[HSE] MgTi2Rh3 [P4/mmm], neutral Ti-site vacancy, 24-atom cell: density of states within about 0.4 eV of the Fermi energy = 0.274 states/eV per atom
[HSE] Mg3Y4Ir [P4/mmm], Ca atom occupying an Y lattice site (14-fold site), 1 in 16: density of states within about 0.4 eV of the Fermi energy = 0.589 states/eV per atom
[LDA (VWN)] PtNi2Al3 [P4/mmm]: density of states within about 0.4 eV of the Fermi energy = 0.398 states/eV per atom
[r²SCAN] NbSi7C8 [P-4m2]: density of states within about 0.4 eV of the Fermi energy = 0.263 states/eV per atom
[N12] TiNbGaAl [Pmmm]: density of states within about 0.4 eV of the Fermi energy = 0.587 states/eV per atom
[GGA-PBEsol] Ba2MoCrO6 [Fm-3m], Sc atom occupying a Mo lattice site, 1 in 4: density of states within about 0.4 eV of the Fermi energy = 0.233 states/eV per atom, spin polarization near the Fermi level = 12.25 %, net spin magnetic moment per cell = 9.971 μB, maximum local spin moment = 2.133 μB
[r²SCAN] Fe2Co3Ni4 [C2/m]: density of states within about 0.4 eV of the Fermi energy = 0.751 states/eV per atom, spin polarization near the Fermi level = -63.22 %, maximum local spin moment = 3.037 μB
[SG4] Ni3CuAl4 [Im-3m], neutral Al antisite on the Cu site, 32-atom cell: density of states within about 0.4 eV of the Fermi energy = 0.311 states/eV per atom
[GGA-PBEsol] Ca2Ga7Ge [P-4m2], neutral Ca-site vacancy, 30-atom cell: density of states within about 0.4 eV of the Fermi energy = 0.271 states/eV per atom
[r²SCAN] ZrPtSi [P63mc]: density of states within about 0.4 eV of the Fermi energy = 0.242 states/eV per atom
[r²SCAN] Ti4Co7Ge6 [Im-3m], neutral H interstitial, 34-atom cell (remark: doubtful: the average over energy may be far from the value at the Fermi level itself, and can even change the other way): density of states within about 0.4 eV of the Fermi energy = 0.775 states/eV per atom
[r²SCAN] Pd3Nb6S16Br2 [P1], middle pair: density of states within about 0.4 eV of the Fermi energy = 0.214 states/eV per atom
[r2SCAN+SOC] ordered Sn0.5Ge0.5 [P-1]: density of states within about 0.4 eV of the Fermi energy = 0.047 states/eV per atom
[rVV10] TaIr [Pmma], Mo substituting for Ta (site 2 of 2), 1 in 12: density of states within about 0.4 eV of the Fermi energy = 0.743 states/eV per atom
[HISS] MgSc3Ni2 [P4/mmm], Ca substituting for Mg, 11.1% Ca: density of states within about 0.4 eV of the Fermi energy = 0.461 states/eV per atom
[vdW-DF-cx] Hf4Nb2Al3C3 [C2/c]: density of states within about 0.4 eV of the Fermi energy = 0.354 states/eV per atom
[r2SCAN+D3(BJ)] Mo3VS5Se3 [P3m1], neutral Mo vacancy (site 3 of 3), 36-atom cell: density of states within about 0.4 eV of the Fermi energy = 0.247 states/eV per atom, spin polarization near the Fermi level = -12.42 %, net spin magnetic moment per cell = 2.99 μB, maximum local spin moment = 0.991 μB
[rev-vdW-DF2] La2YPt4Ga3 [C222], neutral Ga antisite on the Pt site (site 3 of 3), 30-atom cell: density of states within about 0.4 eV of the Fermi energy = 0.623 states/eV per atom
[AM05] VPd2Ag [P4/mmm], Pt atom occupying a Pd lattice site, 1 in 16: density of states within about 0.4 eV of the Fermi energy = 0.869 states/eV per atom
[r²SCAN] TaNbMoAl9 [Fmm2], neutral Al-site vacancy (next to 8 Al, 2 Mo and 2 Ta), 36-atom cell: density of states within about 0.4 eV of the Fermi energy = 0.179 states/eV per atom
[GGA-PBEsol] NbIr [P4/mmm], Pd substituting for Ir, 1 in 16: density of states within about 0.4 eV of the Fermi energy = 0.787 states/eV per atom
[mBEEF] TaMnGe [P-62m], W atom occupying a Ta lattice site, 1 in 9: density of states within about 0.4 eV of the Fermi energy = 0.737 states/eV per atom, spin polarization near the Fermi level = -19.85 %, net spin magnetic moment per cell = 25.14 μB, maximum local spin moment = 3.130 μB
[HSE] FeCo5Ni12 [Cmmm]: density of states within about 0.4 eV of the Fermi energy = 0.341 states/eV per atom, spin polarization near the Fermi level = -32.71 %, maximum local spin moment = 3.337 μB
[HISS] Hf2Ni12Si7 [P-3]: density of states within about 0.4 eV of the Fermi energy = 0.329 states/eV per atom
[r²SCAN] TiMo2Si6 [C222]: density of states within about 0.4 eV of the Fermi energy = 0.331 states/eV per atom
[r²SCAN] V3B2 [P4/mbm], Cu substituting for V (6-fold site), 16.7% Cu: density of states within about 0.4 eV of the Fermi energy = 0.581 states/eV per atom
[r2SCAN+rVV10] FeCoNi3Pt3 [C2/m]: density of states within about 0.4 eV of the Fermi energy = 0.736 states/eV per atom, spin polarization near the Fermi level = -64.08 %, maximum local spin moment = 3.408 μB
[GGA-PBEsol] Sc3CoCu2 [Cmmm], neutral Sc vacancy (14-fold site), 24-atom cell: density of states within about 0.4 eV of the Fermi energy = 0.786 states/eV per atom, net spin magnetic moment per cell = 0.000 μB, maximum local spin moment = 0.000 μB
[BEEF-vdW] Fe2Ni9As [P4/mmm], Sn substituting for As, 1 in 4: density of states within about 0.4 eV of the Fermi energy = 0.856 states/eV per atom, spin polarization near the Fermi level = -49.05 %, net spin magnetic moment per cell = 40.39 μB, maximum local spin moment = 2.900 μB
[vdW-DF-cx] Zr3MoRh2 [P-3m1], Pd atom occupying a Rh lattice site (site 1 of 3), 1 in 12: density of states within about 0.4 eV of the Fermi energy = 0.622 states/eV per atom
[r2SCAN+SOC] CaYNi2As2 [P-3m1]: density of states within about 0.4 eV of the Fermi energy = 0.491 states/eV per atom
[GGA-PBEsol] Mo [Im-3m], Li substituting for Mo, 1 in 32 (remark: doubtful): density of states within about 0.4 eV of the Fermi energy = 0.597 states/eV per atom